When the band of the antisymmetric deformation of CH3 bonded to O (6 modes per cell) at the reacting site before the step O-Hf(OMe)3* → O-HfH(OMe)2* + H2C=O (earlier: Hf(OMe)4 monomer binds at O-H and loses OMe as MeOH) on hydroxylated α-cristobalite SiO2(101) (single silanols, 4.9 OH/nm²) (simulation cell of 1.6 nm²) is calculated with r²SCAN+rVV10 (remark: not checked against measurements), the IIR per cell (E ⊥ surface) is 9.4 km/mol.
When the band of the rock of SiH2 bonded to Cl and Si (mixed with the motion of the slab's own bonds; one mode per cell) at the reacting site after the step SiH3Cl(g) → SiH2Cl* + H* (at the two atoms of one dimer (bare Si and bare Si)) on bare silicon (001) surface with a 2×1 reconstruction (simulation cell of 2.4 nm²) is calculated with rev-vdW-DF2 (remark: not checked against measurements; the product may have lower forms), the IIR per cell (E ⊥ surface) is 2.4 km/mol.
When the band of the symmetric W-C stretch of C bonded to O and W (mixed with the skeletal bend at C bonded to O and W; one mode per cell) at the reacting site after the step W(CO)6 → W(CO)5* + CO* on bare (110)-oriented Mo (simulation cell of 1.1 nm²) is calculated with r²SCAN+rVV10 (remark: not checked against measurements; the product may have lower forms), the IIR per cell (E ⊥ surface) is 0.9 km/mol.
We ran r²SCAN+rVV10 on the band of the wag of NH2 bonded to Hf and Si (the 3rd highest in wavenumber of 4 such; one mode per cell) at the reacting site after the step N-H* + HfI4 → N-HfI3* + HI on β-phase Si3N4 (0001) surface with areal densities of 6.0 NH2/nm² and 6.0 NH/nm² (simulation cell of 1.5 nm²) (remark: not checked against measurements; the product may have lower forms) and found that its IIR per cell (E ⊥ surface) is 52 km/mol.
When the band of the S-H stretch of weakly hydrogen-bonded SH2 bonded to Zn (the higher in wavenumber of 2 such; one mode per cell) at the reacting site before the step S-H* + HfCl4 → S-HfCl3* + HCl on ZnS(110) (B3 structure) with a partially dissociated H2S layer (1:1 with surface Zn, one-third present as SH + H) (simulation cell of 1.2 nm²) is calculated with rev-vdW-DF2 (remark: not checked against measurements), the IIR per cell (E ⊥ surface) is 0.3 km/mol.
We ran rev-vdW-DF2 on the band of the skeletal bend at N bonded to two C and two Ru (mixed with the rock of CH3 bonded to N; the higher in wavenumber of 2 such; one mode per cell) at the reacting site after the step Ta(NMe2)5 → Ta(NMe2)4* + NMe2* on bare (0001)-oriented Ru (simulation cell of 1.0 nm²) (remark: not checked against measurements; the product may have lower forms) and found that its IIR per cell (E ⊥ surface) is 0.0 km/mol.
When the band of the Mo-O stretch of O bonded to Al and Mo (one mode per cell) at the reacting site before the step O-MoCl4* + H2O → O-MoCl3(OH)* + HCl (earlier: MoCl5 binds at O-H and loses Cl as HCl) on hydroxylated α-Al2O3(0001) with a bridging OH density of 15.3 nm⁻² (simulation cell of 1.4 nm²) is calculated with rev-vdW-DF2 (remark: not checked against measurements), the IIR per cell (E ⊥ surface) is 100 km/mol.
We ran PBEsol on the band of the bend of OH bonded to two Hf (the 2nd highest in wavenumber of 3 such; 3 modes per cell) at the reacting site before the step O-H* + MoO2Cl2 → O-MoO2Cl* + HCl on hydroxylated monoclinic HfO2(001), with 7.6 bridging OH per nm² (1.1 nm² cell) (remark: not checked against measurements) and found that its IIR per cell (E ⊥ surface) is 3.3 km/mol.